DFT results

- monoclinic HfO2 in P21/c, Br on O's site, in its lowest form at each charge: DD-r2SCAN (remark: the supercell may bias an open shell's anisotropy; not checked against measurements) dE_f/dε for biaxial strain in the (001) plane, tension positive, q = 0 -309 meV/%, strain derivative of the defect formation energy under uniaxial tension along [100], charge state 0 -51 meV/%
- underdense amorphous InGaZnO4 of density 5.24 g/cm³, Zn atom (bonded to 4 O at 1.93 to 2.03 Å), quenched structure 8, no defects: r2SCAN with semicore states (remark: such values missed their lab check; a learned potential made the glass) C_Q(⁶⁷Zn) 16.6 MHz
- amorphous InGaO_x (In/Ga = 1/2), O atom (neighbours Ga at 1.82 Å (which has 3 O), In at 2.13 Å (6 O), In at 2.13 Å (5 O); 2.86 Å from the defect) at an O vacancy (charge +1; the missing O was bonded to 2 In and 1 Ga; nearest metals Ga at 1.7 Å, In at 2.0 Å, In at 2.3 Å, Ga at 3.4 Å and Ga at 3.4 Å): r2SCAN (remark: not checked against measurements; a learned potential made the glass; this form is never the stable one in HSE06) isotropic hyperfine interaction constant of the ¹⁷O nucleus -55.4 MHz, smallest-magnitude principal value of the ¹⁷O hyperfine tensor -43.7 MHz, intermediate-magnitude principal value of the ¹⁷O hyperfine tensor -44.3 MHz, oxygen-17 principal hyperfine parameter A of largest magnitude -78.1 MHz
- dried amorphous SiO2, with strained, exposed Si and 1.4 free OH per nm², N atom (bonded to H and 2 Si, and to Si of the surface) of intact adsorbed SiMe3(NHSiMe3), coverage 0.69 per nm²: HSE06 ΔSCF on r2SCAN+rVV10 geometries (remark: not checked against measurements; one small patch, and a learned potential made the glass; the surface is metastable, as it has a lower form) core-level N 1s binding-energy shift (relative to N bonded to H and 2 Si in gaseous SiMe3(NHSiMe3)) 2.29 eV
- ZrN in Fm-3m, Co migration by the vacancy mechanism, on Zr's site, paired with a vacancy of Zr: optB86b-vdW on r2SCAN geometries (remark: the same calculation in r2SCAN missed its lab check) extrinsic diffusion activation energy (fixed vacancy concentration) 2.58 eV
- bare W(110), surface W atom (bonded to H and 10 W; level with the adsorbate-free surface's top heavy atom; one of 3 alike) beside reacted Ta(NMe2)5 (split into C8H24N4Ta (on W) and C2H6N (on W)), coverage 0.88 per nm²: RPBE ΔSCF on r2SCAN+rVV10 geometries (remark: its lab check passed, but had no case like this; other products may be lower) W 4f7/2 XPS peak position on a Fermi-referenced binding-energy scale calibrated with one measured line 31.10 eV, W 4f7/2 CLS relative to the substrate component -0.29 eV
- clean Si(001)-2×1, band of the Si-H stretch of SiH bonded to C and two Si (one mode per cell) at the reacting site after the step SiH2Cl2(g) → SiHCl2* + H* (at the two atoms of one dimer (bare Si and bare C)), 2.4 nm² cell: rev-vdW-DF2 (remark: the product may have lower forms) ⟨d⟩ of the stretching bonds 1.504 Å
- F at the Σ11 (332)[1-10] symmetric tilt grain boundary in bcc Mo, ground-state solute position, one solute per 0.93 nm² of boundary: r2SCAN distance between the fluorine solute and its closest molybdenum neighbor 2.15 Å, Bader charge of the fluorine solute -0.81 e, site volume of the F solute from Voronoi tessellation 12.3 Å3
- Au on Ni's site in amorphous Ni50Zr50, mean over sites: PBEsol on r2SCAN geometries (remark: not checked against measurements; a learned potential made the glass; only 1 site gave a value; sites were chosen for an easy hop of the host's atom) solute–vacancy binding energy for an adjacent Ni vacancy (positive = attraction) -0.19 eV, barrier to jump into a neighbouring Ni vacancy 0.35 eV
- hcp Ru (11-23)[1-100] symmetrical tilt grain boundary containing Zn, occupying Ru lattice sites, 3.63 solutes per nm²: r2SCAN minimum Zn-Ru internuclear distance 2.61 Å, Bader charge qB of the Zn impurity 0.35 e, solute-induced expansion normal to the boundary (relative to the clean boundary) 0.00 Å
- polar orthorhombic (Pca21) HfO2 with Te on 12.5% of the cation sites, σ = 0, Hf28Te4O64 SQS (one configuration), homogeneous P reversal through Pbcm, O anions traversing the metal planes: LDA (remark: not checked against measurements) energy barrier for polarization reversal 178.5 meV per formula unit, relative energy of the reversed state (initial state = 0, dopants not redistributed) -0.5 meV per formula unit, half the switched polarization along c 74.8 μC cm⁻²
- Si–O bond-breaking step in the wet etching of SiO2 (modeled by the Si(OH)2F-OSi(OH)3 cluster) by aqueous HF with HCl, 1 M pre-complexed etchant, +3 explicit H2O, associative route: ωB97M-V/SMD//B3LYP-D4 (remark: this method missed its lab check; the change with temperature is unreliable) activation free energy at 80 °C (largest rise from the reactants or any earlier minimum) 49.3 kJ/mol, log10 of the pseudo-first-order Eyring rate constant per bond in s⁻¹ at 80 °C and 1 mol/L preassociated etchant 5.6
- nitrogen dangling bond (two silicon neighbors) with added hydrogen close to the interface between Si4O5N2 and (001) silicon, 3.7 Å into the a-Si4O5N2 from interface 2: HSE06 (remark: one site in one model; a lower structure may be missing; not checked against measurements) hydrogen binding energy (positive when bound, relative to the free atom) for a charge-conserving reaction at q = 0 5.15 eV, energy required to remove H as a free atom with EF at the top of the Si valence band 5.10 eV, hydrogen binding energy referenced to the free atom for a Fermi level in the middle of the silicon band gap (positive when bound) 4.54 eV, energy gained on binding a free hydrogen atom when the Fermi level lies at the conduction band minimum of silicon 3.98 eV
- gas-phase dissociative ionization e⁻ + Si(OH)(OMe)2 → Si(OMe)2⁺ + OH + 2 e⁻: PBE0-D3(BJ)//ωB97X-D3(BJ) (remark: not checked against measurements) 0 K thermochemical threshold energy 11.82 eV
- wurtzite Al0.75Sc0.25N with As on 2.08% of the anion sites, stress-free, one quasi-random Al36Sc12N47As cell: r2SCAN+rVV10 effective coordination number of As 4.1, mean bond distance of As to its bonded neighbours 2.370 Å
- ZrCp(NMe2)3 adsorbed on a free sheet of graphene, coverage 0.77 per nm², intact: r2SCAN+rVV10 shortest nonbonded H···C distance between adsorbate H and surface C 2.78 Å, largest Zr-C bond length change, adsorbed minus free molecule -0.025 Å, largest Zr-N bond length change, adsorbed minus free molecule 0.025 Å
- polar orthorhombic ZrO2 (space group Pca2₁), (111)-oriented film at -3% biaxial strain, lowest unconstrained polarization-switching path found for 32 formula units: HSE06 on r2SCAN+rVV10 geometries calculated energy gap (at the transition state) 5.6 eV
- cation-anion co-doped bulk AlN in the graphite-like hexagonal phase (sheets held planar, Ca replacing 8.33% of cations and O replacing 8.33% of anions), cell and ions relaxed to zero stress, single Al44Ca4N44O4 SQS cell: r2SCAN (remark: not checked against measurements) a 3.333 Å, c lattice parameter 4.248 Å
- a-TiO2 (4.1 OH/nm²), reaction C5H7O2* + H* → Hacac at a full inhibitor layer of acetylacetone (enol) (bound by Hacac + OH* → C5H7O2* + H2O; 2.0 per nm²), slab cell with a surface area of 1.46 nm²: ωB97M-V//r2SCAN+rVV10 (remark: r2SCAN+rVV10 missed its lab check on layers' densities and losses; one patch of a glass that a learned potential made) reaction energy with products adsorbed 0.29 eV, reaction energy to the separated products 2.01 eV, energy of desorption of the volatile product 1.72 eV
- bare Cu(111), tetrakis(dimethylamido)hafnium adsorbed on a full inhibitor layer of hexafluoroacetylacetone (enol) (bound by Hhfac → C5HO2F6* + ½ H2; 2.7 per nm²), less one molecule per cell,, 1.48 nm² cell: r2SCAN+rVV10 (remark: the inhibitors move aside, over an unknown barrier) closest H···Cu contact, H of the molecule to Cu of the surface 2.16 Å, height of the precursor's Hf relative to the undisturbed layer's topmost non-H atom 0.7 Å, total Bader charge of the adsorbed molecule 0.19 e
- In-Ga-Zn oxide (amorphous, 3:1:2 metal atomic ratio), In atom (bonded to 5 O; to 6 O without the defect; 2.42 Å from the defect) at an O vacancy holding two H (charge 0; as two H on metals; the missing O was bonded to 2 In and 1 Ga; nearest metals Ga at 1.8 Å, In at 2.1 Å, In at 2.4 Å, Ga at 3.4 Å and Zn at 3.5 Å): LAK on r2SCAN geometries (remark: such values missed their lab check, which had only other elements; a learned potential made the glass) ¹¹⁵In quadrupolar coupling constant C_Q -193 MHz
- polar orthorhombic (Pca21) ZrO2 with Ge on 6.25% of the cation sites, stress-free, one quasi-random Zr30Ge2O64 cell, single domain, axis 1 the long one and 3 along the polarization as counted from fluorite: PBEsol (remark: not checked against measurements) e33 -1.76 C/m², e31 -2.18 C/m², e32 -2.04 C/m², e15 -0.38 C/m², e24 1.03 C/m²
- bare Cu(111) vs. methylated a-SiO2 as a SiOCH model (2.8 nm⁻² Si-CH3, 1.4 nm⁻² OH), initial uptake of bis(ethylcyclopentadienyl)ruthenium after the inhibitor hexamethyldisilazane (100 Pa; a full layer wherever it stays), precursor partial pressure 10 Pa: transition-state theory on r2SCAN+rVV10 (no better than guessing on published processes) (remark: this method missed its lab check on sticking probabilities; first steps on ideal surfaces, not a film's selectivity; one patch of a glass that a learned potential made; the slab may have a lower form; this approach missed its lab check on selectivity; uptake on Cu(111) may be too high) log10(R_Cu(111)/R_SiOCH) for uptake at 250 °C 21.1, log10(R_Cu(111)/R_SiOCH) for uptake at 350 °C 17.1